Computed values

crystal & space group & system & method & theoretical E_g [eV] \\
\hline
rhombohedral ordered Hg0.5Zn0.5Se & R3m & +2.4% biaxial strain parallel to (11-20) & DFT (LDA) & 0.0 \\
trigonal ZrMoCN & P3m1 & - & SCAN & 0.0 \\